Calculated properties

Calculations on Li3Ge (Fm-3m) with DFT-PBEsol yield a D_calc of 2.657 g/cm^3.

With DFT-PBE, we obtain for PbSi (I-4m2) a D_calc of 7.924 g/cm^3, a nearest-neighbor distance averaged over all atoms of 2.907 Å, an a-axis lattice constant of 5.597 Å, a c of 3.147 Å and a mean distance between the silicon site and the 6 closest atoms of 2.987 Å.